K2LiAlH6 (R-3m): theory against experiment

Density: calculated: r2SCAN 1.62 g/cm³; PBE 1.57 g/cm³ | expt.: 1.571 g/cm³